[r²SCAN] HfPtSe2Te2 [No. 10], pressurized to 3 GPa: V/N = 24 A^3/atom